First-principles data

Task: estimate the transition-state theory on rev-vdW-DF2//r2SCAN+rVV10 (no better than guessing on published processes) result for the initial uptake of bis(ethylcyclopentadienyl)ruthenium after the inhibitor (dimethylamino)trimethylsilane (100 Pa; a full layer wherever it stays) on clean Ru(0001) vs. amorphous TiO2 with 4.1 OH/nm² (p_precursor = 10 Pa) (remark: this method missed its lab check on sticking probabilities; first steps on ideal surfaces, not a film's selectivity; one patch of a glass that a learned potential made; this approach missed its lab check on selectivity; uptake on Ru(0001) is rough; uptake on TiO2 is rough).
Answer: log10 of the uptake rate on Ru(0001) over that on TiO2 (150 °C) 40.8, log10 of the uptake rate on Ru(0001) over that on TiO2 (250 °C) 32.9 and log10 of the uptake rate on Ru(0001) over that on TiO2 (350 °C) 27.5